DFT results

manganese chromate (MnCrO4) (Cmmm, No. 65) was studied in r2SCAN+U (remark: the magnetic order is undecided), where its largest atom-resolved magnetic moment equals 2.66 Bohr magnetons, its spontaneous magnetization equals 1.03 T and its E(lowest non-FM order) − E(FM) equals 0.0 meV per magnetic atom. In experiments on Mn0.5Cr0.5O2 (alloy, orthorhombically distorted rutile, CaCl2 type, Pnnm), the saturation moment per atom is 0.107 μB.